Simulation summary

At the r2SCAN with HSE06's shift level, a-Si₀.₅Na₀.₃₅Li₀.₁₅O₁.₂₅ (remark: a learned potential made the glass) shows a calculated optical band gap E_g from the Tauc plot of 5.55 eV and a RI at 633 nm of 1.494.

At the r2SCAN with HSE06's shift level, a-Sn₀.₆₂In₀.₃₈O₁.₈₁ (remark: a learned potential made the glass) shows a calculated optical band gap E_g from the Tauc plot of 2.10 eV and a RI at 633 nm of 2.112.